Calculated properties

Task: estimate the DFT-PBE result for NbV [Cmmm] (+0.75% shear, axes [100] and [001]).
Answer: lowest optical phonon frequency at Γ (imaginary shown as negative) 141.6 1/cm

Q: What does SevenNet-l3i5 (machine-learned potential) give for Sn3Ge3N8 [P-6]?
A: The lowest optical phonon frequency at Γ (imaginary shown as negative) is -40.51 1/cm.

Q: What does DFT-PBE give for AgO [P42/mmc] (-0.8% biaxial strain in the (001) plane)?
A: The lowest optical phonon frequency at Γ (imaginary shown as negative) is 110.8 1/cm.

Task: estimate the PET-MAD-S 1.6 (machine-learned potential) result for InBAsSb [Pm].
Answer: lowest optical phonon frequency at Γ (imaginary shown as negative) 41.98 1/cm